PBEsol gives ordered InBr0.8I0.2 [No. 12] (shear strain of +2.4% between the [001] and [010] directions) (remark: doubtful) a conduction-band effective mass of 0.22 m_0.
SCAN+rVV10 predicts that BaSr2Lu2O6 [No. 139] has a conduction-band effective mass of 1.12 m_0.
r2SCAN predicts that ordered SrZr0.5Hf0.5O3 [No. 225] (cell parameters taken from Sr2ZrTiO6) has a conduction-band effective mass of 0.47 m_0.
LDA predicts that C20H13Br2As [No. 2] has a conduction-band effective mass of 2.82 m_0.
HSE06 gives LiZnSeH [No. 166] a conduction-band effective mass of 0.53 m_0.
r²SCAN+D3(BJ) gives LiH4PCO3 [P21/c] a conduction-band effective mass of 0.61 m_0.
PBEsol predicts that tetragonal zircon BiVO4 [I41/amd] (-1.2% biaxial strain in the (001) plane) has a conduction-band effective mass of 1.12 m_0.
r2SCAN gives CaSnTeO6 [P312] (+1% uniaxial strain along [1-100]) a conduction-band effective mass of 0.42 m_0.
HLE17 gives ordered MoOI0.5Cl3.5 [No. 1] (at a pressure of 1 GPa) a conduction-band effective mass of 1.55 m_0.
mBJ predicts that ZrSnSi2O8 [No. 82] (biaxial ε_∥ = +3%, (001) plane) has a conduction-band effective mass of 0.61 m_0.
PBEsol predicts that ordered Cd0.75Zn0.25Te0.5Se0.5 [No. 8] (P1 ordering, 50% unlike pairs) has a conduction-band effective mass of 0.05 m_0.
PBEsol gives Bi2CuAgO4 [No. 187] a conduction-band effective mass of 0.40 m_0.
PBEsol gives CaTiAs2O8 [No. 12] (cell parameters taken from CaTiP2O8) (remark: doubtful) a conduction-band effective mass of 1.36 m_0.
r2SCAN gives InSeO3F [No. 2] a conduction-band effective mass of 0.79 m_0.
LDA gives YNiSb [No. 216] a conduction-band effective mass of 0.73 m_0.
PBEsol gives Ti2GeSiO8 [I-4] (remark: doubtful) a conduction-band effective mass of 3.11 m_0.